Within PBE, HfRh [Pm-3m] is found to have a net magnetic moment of 0.00 μB/atom. Within PBEsol, Li2CoS2 [I2_12_12_1] is found to have a formation energy of -0.81 eV/atom.